Calculated properties

Compound, System, Method, Lowest optical phonon at the zone centre (negative if imaginary) [cm⁻¹]
rutile IrO2, +1.5% biaxial strain in the (001) plane, MACE-MPA-0 (machine-learned potential), 133.0